DFT results

## TaC(100)-supported Sb_2 cluster (bare support), most favorable stacked or standing-up configuration
r2SCAN+rVV10 results
shortest Sb-Sb distance within the cluster: 2.60 Å
shortest distance to a surface C atom: 2.95 Å
net Bader charge on the cluster: -0.34 e
net Hirshfeld spin moment on the cluster: 0.9 μB
adhesion energy against the free cluster frozen in this shape (positive if bound): 1.36 eV

## GaAs(110)-supported Sb_2 cluster (bare support), most favorable stacked or standing-up configuration
r2SCAN+rVV10 results
shortest Sb-Sb distance within the cluster: 2.50 Å
shortest distance to a surface Ga atom: 2.82 Å
net Bader charge on the cluster: 0.02 e
net Hirshfeld spin moment on the cluster: 0.0 μB
adhesion energy against the free cluster frozen in this shape (positive if bound): 0.79 eV